Relaxed structures from a DFT study of the etch step (*N)Si(OH)3 + HF(g) → *NH + SiF(OH)3(g) (HF breaking the last Si-N back bond; once the site has reacted with 2 H2O) on β-Si3N4(0001) with 6.0 NH2 and 6.0 NH per nm²

They can include metastable forms and reference structures, such as a clean host or a free molecule. Learned potentials proposed many of the starting structures, and made any amorphous part.

A slab (FH49N68O3Si45), relaxed in r2SCAN+rVV10 with the first 60 atoms held:
166
Lattice="13.1581 0 0 -6.5791 11.3953 0 0 0 25" pbc="T T F"
H 10.91 0.98 6
H 6.86 1.36 6
H 1.97 1.46 6
H 4.33 4.77 6
H 0.28 5.16 6
H 8.55 5.26 6
H -2.25 8.57 6
H 6.86 8.96 6
H 1.97 9.06 6
H 4.55 1.87 6.36
H -0.66 2.73 6.36
H 9.27 3 6.36
H -2.03 5.66 6.36
H 5.92 6.52 6.36
H 2.69 6.8 6.36
H 4.55 9.46 6.36
H -0.66 10.32 6.36
H -3.89 10.6 6.36
N 8.77 0 7.2
Si 10.49 0.21 7.2
Si 7.73 1.38 7.2
Si 1.52 2.21 7.2
N -0.2 2.39 7.2
N 4.61 2.43 7.2
N 8.75 2.78 7.2
N 2.19 3.8 7.2
Si 3.91 4.01 7.2
Si 1.15 5.18 7.2
Si 8.1 6.01 7.2
N -1.97 6.22 7.2
N 6.38 6.19 7.2
N 2.17 6.58 7.2
N 8.768 7.6 7.2
Si -2.67 7.81 7.2
Si 7.73 8.98 7.2
Si 1.52 9.8 7.2
N -0.2 9.99 7.2
N 4.61 10.02 7.2
N -4.41 10.38 7.2
N 4.39 0 8.65
N 10.98 1.02 8.65
N 1.97 1.37 8.65
N 6.78 1.41 8.65
Si 5.06 1.59 8.65
Si -1.15 2.42 8.65
Si 9.25 3.59 8.65
N -2.19 3.8 8.65
N 4.41 4.82 8.65
N 0.2 5.2 8.65
N 8.55 5.17 8.65
Si -1.52 5.39 8.65
Si 5.43 6.22 8.65
Si 2.67 7.38 8.65
N 4.39 7.6 8.65
N -2.17 8.62 8.65
N 1.97 8.97 8.65
N 6.78 9 8.65
Si 5.06 9.19 8.65
Si -1.15 10.02 8.65
Si -3.91 11.18 8.65
N 8.764 0.008 10.117
Si 10.481 0.202 10.099
Si 7.736 1.399 10.103
Si 1.498 2.211 10.093
N -0.225 2.404 10.093
N 4.629 2.419 10.098
N 8.759 2.802 10.102
Si 3.915 3.996 10.106
Si 1.154 5.189 10.127
Si 8.09 6.002 10.102
N -1.933 6.213 10.108
N 6.364 6.178 10.09
N 2.175 6.588 10.095
N -4.379 7.587 10.12
Si -2.659 7.796 10.104
Si 7.743 8.976 10.106
Si 1.509 9.81 10.102
N -0.216 9.987 10.096
N 4.621 10.022 10.091
N -4.378 10.364 10.093
N 2.195 3.799 10.18
N 1.998 1.326 11.45
Si -1.185 2.404 11.54
Si 5.415 6.232 11.537
Si 2.683 7.424 11.535
Si 5.094 9.197 11.546
Si -3.885 11.173 11.547
N 10.968 1.002 11.553
N 6.793 1.434 11.56
Si 5.077 1.579 11.554
Si 9.24 3.61 11.568
N 4.403 4.806 11.577
N 0.247 5.202 11.624
N 8.527 5.184 11.564
Si -1.488 5.385 11.577
N 4.399 7.615 11.585
N -2.173 8.605 11.557
N 1.964 8.987 11.55
N 6.814 9.035 11.565
Si -1.143 9.993 11.565
N -2.193 3.806 11.661
N -2.171 11.382 11.668
H 2.139 1.944 12.241
N -0.19 2.396 12.924
N 4.519 2.445 12.935
N -2.044 6.254 12.945
N 6.421 6.272 12.91
N 2.266 6.513 12.905
N -0.148 9.978 12.948
N 4.573 10.054 12.926
Si 10.472 0.217 13.026
Si 7.723 1.353 13.023
N 8.739 2.734 12.953
Si 3.924 4.034 13.034
Si 8.11 6.054 13.008
Si -2.691 7.842 13.024
Si 1.548 9.796 13.044
N -4.428 10.415 13.001
N 8.774 -0.001 13.143
H 0.26 1.507 13.101
Si 1.186 5.219 13.103
N -4.393 7.636 13.14
Si 7.719 9.011 13.064
H 4.111 1.795 13.604
H 9.494 2.685 13.636
N 2.278 3.929 13.599
H -2.512 5.63 13.605
H 5.956 6.806 13.645
H -3.64 10.282 13.643
H -0.499 10.639 13.639
H 2.896 6.741 13.678
H 4.524 9.445 13.736
H -0.681 2.698 13.751
H 1.946 0.602 14.102
H -0.639 6.019 14.307
N 6.732 1.245 14.426
H 5.752 4.733 14.386
N 8.641 5.227 14.424
N -2.279 8.743 14.428
N 10.861 1.069 14.482
N 4.739 4.806 14.467
N 0.165 5.426 14.505
N 1.866 8.987 14.523
H 8.404 4.254 14.552
H 4.545 5.895 14.632
H 1.314 8.142 14.608
H -1.32 8.962 14.646
N 6.879 9.102 14.553
O 2.336 1.288 14.677
H 6.041 1.94 14.651
H 6.466 10.004 14.746
H 11.802 1.204 14.82
F 4.433 7.266 14.758
H 6.217 8.389 14.844
H 2.813 8.735 14.79
Si 1.955 2.848 14.923
H 7.162 0.839 15.244
H 10.265 0.794 15.252
H 0.086 3.859 15.327
H 4.404 4.302 15.297
H 0.69 5.823 15.279
H 8.612 5.751 15.286
H -2.835 8.561 15.251
O 0.481 2.985 15.587
O 3.093 3.277 16.061
H 3.084 2.732 16.851

A slab (FH49N68O3Si45), relaxed in r2SCAN+rVV10 with the first 60 atoms held:
166
Lattice="13.1581 0 0 -6.5791 11.3953 0 0 0 25" pbc="T T F"
H 10.91 0.98 6
H 6.86 1.36 6
H 1.97 1.46 6
H 4.33 4.77 6
H 0.28 5.16 6
H 8.55 5.26 6
H -2.25 8.57 6
H 6.86 8.96 6
H 1.97 9.06 6
H 4.55 1.87 6.36
H -0.66 2.73 6.36
H 9.27 3 6.36
H -2.03 5.66 6.36
H 5.92 6.52 6.36
H 2.69 6.8 6.36
H 4.55 9.46 6.36
H -0.66 10.32 6.36
H -3.89 10.6 6.36
N 8.77 0 7.2
Si 10.49 0.21 7.2
Si 7.73 1.38 7.2
Si 1.52 2.21 7.2
N -0.2 2.39 7.2
N 4.61 2.43 7.2
N 8.75 2.78 7.2
N 2.19 3.8 7.2
Si 3.91 4.01 7.2
Si 1.15 5.18 7.2
Si 8.1 6.01 7.2
N -1.97 6.22 7.2
N 6.38 6.19 7.2
N 2.17 6.58 7.2
N 8.768 7.6 7.2
Si -2.67 7.81 7.2
Si 7.73 8.98 7.2
Si 1.52 9.8 7.2
N -0.2 9.99 7.2
N 4.61 10.02 7.2
N -4.41 10.38 7.2
N 4.39 0 8.65
N 10.98 1.02 8.65
N 1.97 1.37 8.65
N 6.78 1.41 8.65
Si 5.06 1.59 8.65
Si -1.15 2.42 8.65
Si 9.25 3.59 8.65
N -2.19 3.8 8.65
N 4.41 4.82 8.65
N 0.2 5.2 8.65
N 8.55 5.17 8.65
Si -1.52 5.39 8.65
Si 5.43 6.22 8.65
Si 2.67 7.38 8.65
N 4.39 7.6 8.65
N -2.17 8.62 8.65
N 1.97 8.97 8.65
N 6.78 9 8.65
Si 5.06 9.19 8.65
Si -1.15 10.02 8.65
Si -3.91 11.18 8.65
N 8.761 0.007 10.124
Si 10.48 0.203 10.098
Si 7.732 1.399 10.105
Si 1.5 2.211 10.097
N -0.223 2.401 10.091
N 4.631 2.422 10.096
N 8.756 2.8 10.099
Si 3.916 3.998 10.107
Si 1.154 5.189 10.125
Si 8.089 5.999 10.104
N -1.944 6.211 10.103
N 6.36 6.179 10.096
N 2.182 6.59 10.097
N 8.777 7.585 10.131
Si -2.659 7.795 10.105
Si 7.746 8.978 10.099
Si 1.507 9.811 10.102
N -0.216 9.983 10.097
N 4.621 10.021 10.089
N -4.377 10.362 10.09
N 2.197 3.803 10.18
N 2.008 1.327 11.448
N 10.967 1.006 11.546
Si -1.174 2.401 11.547
Si 5.415 6.232 11.546
Si 2.687 7.424 11.539
Si 5.093 9.21 11.55
N 6.786 1.434 11.562
Si 5.065 1.575 11.552
Si 9.246 3.599 11.566
N 4.403 4.808 11.584
N 0.234 5.205 11.608
N 8.523 5.172 11.564
Si -1.495 5.379 11.568
N 4.405 7.622 11.625
N -2.167 8.597 11.56
N 1.972 8.989 11.552
N 6.811 9.027 11.556
Si -1.143 9.989 11.567
Si -3.889 11.172 11.55
N -2.191 3.799 11.657
N -2.17 11.376 11.664
H 2.083 1.912 12.272
N -0.19 2.389 12.918
N 4.481 2.433 12.927
N 8.745 2.723 12.947
N -2.054 6.243 12.932
N 6.425 6.277 12.934
N 2.235 6.528 12.894
N -0.138 9.974 12.946
N 4.591 10.073 12.935
Si 10.476 0.238 13.023
Si 7.718 1.352 13.022
Si 3.872 4.016 13.022
Si 8.129 6.032 13.014
Si -2.683 7.835 13.027
Si 7.732 8.997 13.029
Si 1.558 9.79 13.038
N -4.419 10.368 12.961
H 0.363 1.575 13.142
Si 1.154 5.234 13.094
N -4.388 7.621 13.183
N 2.193 11.394 13.173
H 6.15 7.054 13.545
H 4.021 1.789 13.569
H 9.508 2.664 13.622
N 2.232 3.932 13.575
H -2.48 5.615 13.613
H 4.187 9.437 13.622
H -0.488 10.633 13.641
H 2.775 6.688 13.743
H -3.714 10.394 13.693
H -0.559 2.811 13.753
H 5.601 5.231 14.109
H -0.599 6.117 14.338
N 6.699 1.263 14.409
N 4.712 4.808 14.434
N 8.651 5.185 14.42
N -2.225 8.708 14.443
N 6.721 8.884 14.426
N 10.855 1.114 14.465
H 5.96 1.937 14.534
H 8.388 4.216 14.527
N 0.178 5.489 14.517
N 2.153 9.021 14.451
H -1.241 8.883 14.589
H 6.062 9.631 14.593
H 11.797 1.316 14.764
O 2.465 1.548 14.845
H 2.01 8.072 14.759
H 4.064 5.543 14.904
Si 1.965 3.098 15.089
H 4.862 4.119 15.168
H 0.796 5.908 15.216
H 2.341 9.625 15.236
H 10.286 0.853 15.258
H 7.138 1.013 15.282
H 8.6 5.693 15.292
H -2.667 8.384 15.292
H 7.204 8.627 15.275
H 0.01 3.925 15.4
H 2.28 0.914 15.539
O 0.414 3.04 15.588
F 2.963 6.245 15.601
O 2.918 3.738 16.246
H 2.888 4.732 16.233

A slab (FH49N68O3Si45), relaxed in r2SCAN+rVV10 with the first 60 atoms held:
166
Lattice="13.1581 0 0 -6.5791 11.3953 0 0 0 25" pbc="T T F"
H 10.91 0.98 6
H 6.86 1.36 6
H 1.97 1.46 6
H 4.33 4.77 6
H 0.28 5.16 6
H 8.55 5.26 6
H -2.25 8.57 6
H 6.86 8.96 6
H 1.97 9.06 6
H 4.55 1.87 6.36
H -0.66 2.73 6.36
H 9.27 3 6.36
H -2.03 5.66 6.36
H 5.92 6.52 6.36
H 2.69 6.8 6.36
H 4.55 9.46 6.36
H -0.66 10.32 6.36
H -3.89 10.6 6.36
N 8.77 0 7.2
Si 10.49 0.21 7.2
Si 7.73 1.38 7.2
Si 1.52 2.21 7.2
N -0.2 2.39 7.2
N 4.61 2.43 7.2
N 8.75 2.78 7.2
N 2.19 3.8 7.2
Si 3.91 4.01 7.2
Si 1.15 5.18 7.2
Si 8.1 6.01 7.2
N -1.97 6.22 7.2
N 6.38 6.19 7.2
N 2.17 6.58 7.2
N 8.768 7.6 7.2
Si -2.67 7.81 7.2
Si 7.73 8.98 7.2
Si 1.52 9.8 7.2
N -0.2 9.99 7.2
N 4.61 10.02 7.2
N -4.41 10.38 7.2
N 4.39 0 8.65
N 10.98 1.02 8.65
N 1.97 1.37 8.65
N 6.78 1.41 8.65
Si 5.06 1.59 8.65
Si -1.15 2.42 8.65
Si 9.25 3.59 8.65
N -2.19 3.8 8.65
N 4.41 4.82 8.65
N 0.2 5.2 8.65
N 8.55 5.17 8.65
Si -1.52 5.39 8.65
Si 5.43 6.22 8.65
Si 2.67 7.38 8.65
N 4.39 7.6 8.65
N -2.17 8.62 8.65
N 1.97 8.97 8.65
N 6.78 9 8.65
Si 5.06 9.19 8.65
Si -1.15 10.02 8.65
Si -3.91 11.18 8.65
N 8.759 0.011 10.116
Si 10.473 0.195 10.092
Si 7.73 1.403 10.107
Si 1.524 2.215 10.086
N -0.214 2.401 10.093
N 4.626 2.423 10.09
N 8.767 2.801 10.104
Si 3.921 4.003 10.114
Si 1.159 5.193 10.134
Si 8.084 6.002 10.103
N -1.929 6.211 10.109
N 6.358 6.172 10.096
N 2.17 6.6 10.102
N -4.38 7.585 10.122
Si -2.659 7.795 10.107
Si 7.74 8.973 10.107
Si 1.505 9.812 10.103
N -0.217 9.987 10.094
N 4.617 10.019 10.097
N -4.393 10.369 10.089
N 2.196 3.803 10.17
N 10.949 1.013 11.545
N 2.011 1.342 11.456
Si -1.231 2.397 11.472
Si 2.684 7.438 11.544
Si -3.887 11.171 11.544
N 6.786 1.449 11.56
Si 5.063 1.591 11.556
Si 9.24 3.613 11.569
N 4.374 4.813 11.581
N 0.256 5.179 11.637
N 8.544 5.186 11.558
Si -1.474 5.398 11.582
Si 5.407 6.214 11.553
N 4.4 7.613 11.621
N -2.178 8.61 11.553
N 1.972 9.003 11.555
N 6.812 9.015 11.565
Si 5.095 9.198 11.558
Si -1.153 9.999 11.56
N -2.177 3.803 11.682
N -2.174 11.389 11.653
H 2.381 1.949 12.183
N -0.158 2.22 12.917
N 4.445 2.453 12.897
N 8.741 2.735 12.945
H 0.664 2.843 12.926
N -2.049 6.271 12.92
N 6.448 6.261 12.9
N 2.224 6.573 12.929
N -0.153 9.974 12.936
N 4.612 10.093 12.927
N -4.439 10.384 12.95
Si 10.452 0.221 13.032
H 0.232 1.274 12.99
Si 7.707 1.367 13.028
Si 8.133 6.042 13.012
Si -2.686 7.856 13.03
Si 1.539 9.805 13.05
N 8.758 0.012 13.14
Si 3.902 4.066 13.085
Si 7.729 9 13.051
Si 1.152 5.291 13.167
N -4.385 7.628 13.177
H 4.091 1.822 13.615
N 2.183 3.922 13.595
H -2.403 5.649 13.643
H 9.447 2.785 13.673
H 2.931 6.632 13.656
H 6.021 6.793 13.65
H -3.792 10.491 13.726
H -0.531 10.581 13.659
H -0.709 2.384 13.769
H 4.946 9.648 13.78
N 10.967 1.075 14.44
N 6.716 1.303 14.423
N 4.568 4.923 14.408
N 8.653 5.207 14.433
N -2.233 8.707 14.449
H 5.571 4.992 14.461
H -0.539 6.235 14.463
N 6.763 9.05 14.486
N 1.889 9.059 14.549
H 6.022 2.005 14.624
H 8.284 4.285 14.615
N 0.194 5.546 14.55
H 1.606 8.1 14.692
H -1.264 8.878 14.67
H 11.843 0.746 14.868
H 6.728 9.989 14.898
O 2.617 1.577 14.968
H 2.788 9.223 14.975
H 1.893 0.904 15.079
Si 1.982 3.077 15.118
H -0.104 4.774 15.132
H 10.258 1.136 15.158
H 7.059 8.398 15.2
F 0.336 0.401 15.323
H 7.093 0.875 15.254
H 4.142 4.783 15.314
H 8.683 5.765 15.274
H -2.785 8.529 15.274
H 0.244 1.896 15.626
O 0.431 2.887 15.586
O 2.75 3.94 16.289
H 2.465 3.73 17.181

A slab (FH49N68O3Si45), relaxed in r2SCAN+rVV10 with the first 60 atoms held:
166
Lattice="13.1581 0 0 -6.5791 11.3953 0 0 0 25" pbc="T T F"
H 10.91 0.98 6
H 6.86 1.36 6
H 1.97 1.46 6
H 4.33 4.77 6
H 0.28 5.16 6
H 8.55 5.26 6
H -2.25 8.57 6
H 6.86 8.96 6
H 1.97 9.06 6
H 4.55 1.87 6.36
H -0.66 2.73 6.36
H 9.27 3 6.36
H -2.03 5.66 6.36
H 5.92 6.52 6.36
H 2.69 6.8 6.36
H 4.55 9.46 6.36
H -0.66 10.32 6.36
H -3.89 10.6 6.36
N 8.77 0 7.2
Si 10.49 0.21 7.2
Si 7.73 1.38 7.2
Si 1.52 2.21 7.2
N -0.2 2.39 7.2
N 4.61 2.43 7.2
N 8.75 2.78 7.2
N 2.19 3.8 7.2
Si 3.91 4.01 7.2
Si 1.15 5.18 7.2
Si 8.1 6.01 7.2
N -1.97 6.22 7.2
N 6.38 6.19 7.2
N 2.17 6.58 7.2
N 8.768 7.6 7.2
Si -2.67 7.81 7.2
Si 7.73 8.98 7.2
Si 1.52 9.8 7.2
N -0.2 9.99 7.2
N 4.61 10.02 7.2
N -4.41 10.38 7.2
N 4.39 0 8.65
N 10.98 1.02 8.65
N 1.97 1.37 8.65
N 6.78 1.41 8.65
Si 5.06 1.59 8.65
Si -1.15 2.42 8.65
Si 9.25 3.59 8.65
N -2.19 3.8 8.65
N 4.41 4.82 8.65
N 0.2 5.2 8.65
N 8.55 5.17 8.65
Si -1.52 5.39 8.65
Si 5.43 6.22 8.65
Si 2.67 7.38 8.65
N 4.39 7.6 8.65
N -2.17 8.62 8.65
N 1.97 8.97 8.65
N 6.78 9 8.65
Si 5.06 9.19 8.65
Si -1.15 10.02 8.65
Si -3.91 11.18 8.65
N 8.758 0.017 10.123
Si 10.474 0.199 10.096
Si 7.727 1.408 10.11
Si 1.522 2.203 10.098
N -0.213 2.401 10.098
N 4.623 2.425 10.091
N 8.769 2.8 10.102
Si 3.919 4.004 10.119
Si 1.16 5.195 10.134
Si 8.085 6.001 10.1
N -1.931 6.215 10.105
N 6.359 6.161 10.094
N 2.173 6.601 10.103
N 8.778 7.582 10.108
Si -2.663 7.8 10.106
Si 7.742 8.969 10.097
Si 1.505 9.818 10.099
N -0.215 9.986 10.091
N 4.615 10.022 10.093
N -4.384 10.36 10.09
N 2.191 3.799 10.187
N 2.005 1.329 11.474
Si -1.22 2.394 11.488
Si 2.704 7.457 11.529
N 6.805 8.98 11.539
Si 5.102 9.197 11.546
N 10.96 1.009 11.552
N 6.783 1.464 11.567
Si 5.056 1.59 11.558
Si 9.242 3.612 11.566
N 4.374 4.809 11.592
N 0.249 5.216 11.647
N 8.546 5.183 11.551
Si -1.49 5.402 11.576
Si 5.415 6.209 11.554
N 4.413 7.613 11.607
N -2.185 8.615 11.553
N 1.974 9.009 11.55
Si -1.151 10 11.556
Si -3.881 11.154 11.553
N -2.167 11.389 11.63
N -2.176 3.805 11.67
H 2.42 1.943 12.171
N -0.169 2.312 12.945
N 4.393 2.441 12.897
N 8.744 2.746 12.949
H 0.7 2.854 12.859
N 6.451 6.248 12.905
N -2.041 6.268 12.928
N 2.283 6.605 12.93
N -0.14 9.993 12.923
N 4.609 10.086 12.915
Si 10.469 0.224 13.042
Si 7.711 1.379 13.031
Si 8.139 6.039 13.004
Si -2.683 7.856 13.042
Si 7.736 8.982 13.016
Si 1.551 9.823 13.042
N -4.413 10.358 12.962
Si 3.893 4.068 13.101
Si 1.165 5.361 13.136
N -4.381 7.624 13.125
N 8.769 0.027 13.157
H 0.138 1.371 13.287
H 4.085 1.82 13.643
N 2.172 4.007 13.625
H -2.454 5.647 13.625
H 3.064 6.555 13.58
H 6.054 6.832 13.635
H 9.468 2.766 13.662
H -0.523 10.586 13.655
H -4.769 11.026 13.654
H -0.663 2.683 13.762
H 4.848 9.591 13.769
H -0.637 6.278 14.33
N 10.965 1.088 14.444
N 6.703 1.316 14.417
N 4.586 4.902 14.42
N 8.688 5.233 14.424
N 6.754 8.989 14.446
H 5.587 5.014 14.452
N 0.142 5.653 14.514
N -2.173 8.522 14.534
N 1.919 9.068 14.535
F 0.533 0.387 14.623
H 6.036 2.045 14.619
H 1.82 8.066 14.583
H -1.193 8.757 14.616
H 8.338 4.315 14.65
H 11.9 0.914 14.816
H 6.639 9.947 14.787
H -2.727 9.3 14.869
H 2.757 9.357 15.016
H 1.75 1.113 15.1
H 10.29 1.099 15.195
Si 1.876 3.269 15.19
H 8.808 5.811 15.244
H 7.188 8.449 15.185
H 7.08 0.9 15.255
O 2.493 1.78 15.267
H -0.111 4.075 15.35
H 4.163 4.791 15.332
H 0.679 5.996 15.305
O 0.281 3.191 15.544
O 2.598 4.254 16.309
H 2.493 3.956 17.216

A slab (FH49N68O3Si45), relaxed in r2SCAN+rVV10 with the first 60 atoms held:
166
Lattice="13.1581 0 0 -6.5791 11.3953 0 0 0 25" pbc="T T F"
H 10.91 0.98 6
H 6.86 1.36 6
H 1.97 1.46 6
H 4.33 4.77 6
H 0.28 5.16 6
H 8.55 5.26 6
H -2.25 8.57 6
H 6.86 8.96 6
H 1.97 9.06 6
H 4.55 1.87 6.36
H -0.66 2.73 6.36
H 9.27 3 6.36
H -2.03 5.66 6.36
H 5.92 6.52 6.36
H 2.69 6.8 6.36
H 4.55 9.46 6.36
H -0.66 10.32 6.36
H -3.89 10.6 6.36
N 8.77 0 7.2
Si 10.49 0.21 7.2
Si 7.73 1.38 7.2
Si 1.52 2.21 7.2
N -0.2 2.39 7.2
N 4.61 2.43 7.2
N 8.75 2.78 7.2
N 2.19 3.8 7.2
Si 3.91 4.01 7.2
Si 1.15 5.18 7.2
Si 8.1 6.01 7.2
N -1.97 6.22 7.2
N 6.38 6.19 7.2
N 2.17 6.58 7.2
N 8.768 7.6 7.2
Si -2.67 7.81 7.2
Si 7.73 8.98 7.2
Si 1.52 9.8 7.2
N -0.2 9.99 7.2
N 4.61 10.02 7.2
N -4.41 10.38 7.2
N 4.39 0 8.65
N 10.98 1.02 8.65
N 1.97 1.37 8.65
N 6.78 1.41 8.65
Si 5.06 1.59 8.65
Si -1.15 2.42 8.65
Si 9.25 3.59 8.65
N -2.19 3.8 8.65
N 4.41 4.82 8.65
N 0.2 5.2 8.65
N 8.55 5.17 8.65
Si -1.52 5.39 8.65
Si 5.43 6.22 8.65
Si 2.67 7.38 8.65
N 4.39 7.6 8.65
N -2.17 8.62 8.65
N 1.97 8.97 8.65
N 6.78 9 8.65
Si 5.06 9.19 8.65
Si -1.15 10.02 8.65
Si -3.91 11.18 8.65
N 8.768 0.003 10.125
Si 10.489 0.202 10.107
Si 7.736 1.395 10.105
Si 1.501 2.208 10.095
N -0.219 2.403 10.091
N 4.632 2.417 10.1
N 8.755 2.799 10.099
Si 3.924 3.997 10.12
Si 1.163 5.182 10.105
Si 8.087 6.005 10.106
N -1.933 6.226 10.098
N 6.359 6.179 10.095
N 2.177 6.588 10.096
N -4.38 7.593 10.123
Si -2.661 7.803 10.104
Si 7.742 8.979 10.101
Si 1.509 9.808 10.102
N -0.214 9.987 10.096
N 4.618 10.012 10.095
N -4.38 10.367 10.093
N 2.199 3.797 10.176
N 1.987 1.328 11.464
Si -1.183 2.415 11.536
Si -1.497 5.38 11.547
Si 2.677 7.409 11.548
Si -3.884 11.177 11.545
N 10.987 1 11.56
N 6.8 1.433 11.567
Si 5.08 1.587 11.564
Si 9.245 3.62 11.553
N -2.195 3.812 11.609
N 4.394 4.799 11.592
N 0.238 5.192 11.586
N 8.546 5.196 11.561
Si 5.416 6.211 11.555
N 4.391 7.603 11.638
N -2.159 8.602 11.561
N 1.954 8.971 11.555
N 6.809 9.032 11.558
Si 5.088 9.192 11.556
Si -1.14 9.999 11.566
N -2.169 11.384 11.669
H 2.192 1.957 12.234
N 4.514 2.444 12.937
N 8.771 2.734 12.935
N -2.017 6.246 12.929
N 6.446 6.265 12.901
N 2.212 6.5 12.928
N 4.594 10.056 12.94
Si 10.488 0.22 13.049
Si 7.74 1.374 13.027
N -0.235 2.51 12.958
Si 1.205 5.129 13.015
Si 8.124 6.038 13.034
Si -2.671 7.829 13.023
Si 7.724 8.977 13.035
Si 1.563 9.814 13.023
N -0.137 9.997 12.951
N -4.426 10.384 12.982
N 8.777 0.011 13.145
Si 3.966 4.057 13.112
H 0.224 1.634 13.171
N -4.364 7.626 13.158
H 4.176 1.799 13.645
N 2.25 3.883 13.58
H 2.995 6.448 13.584
H 6.09 6.91 13.604
H 4.213 9.423 13.641
H -3.653 10.283 13.644
H -0.473 10.686 13.625
H -0.879 2.749 13.71
H 9.364 2.953 13.728
H -2.297 5.588 13.653
H 1.82 0.566 13.991
H -0.297 6.428 14.292
N 6.749 1.31 14.437
N 4.551 4.987 14.428
N 0.122 5.51 14.448
N -2.218 8.701 14.434
N 6.741 8.861 14.44
N 2.153 9.007 14.422
H 5.535 5.207 14.46
N 8.413 5.241 14.526
N 11.004 0.844 14.563
O 2.133 1.231 14.633
H 6.092 2.057 14.612
H 7.984 4.329 14.605
H -0.707 4.835 14.637
H 1.935 8.046 14.62
H -1.264 8.99 14.585
H 6.089 9.592 14.671
H 11.979 0.715 14.8
H 10.723 1.756 14.902
Si 1.913 2.814 14.916
F -1.782 3.894 14.935
H 9.328 5.191 14.955
H 7.237 1.048 15.282
H 4.217 4.643 15.32
H 0.681 5.51 15.299
H -2.704 8.473 15.289
H 7.202 8.49 15.259
H 2.295 9.564 15.251
H -0.353 3.24 15.491
O 0.58 3.13 15.775
O 3.135 3.117 15.989
H 3.166 2.5 16.723
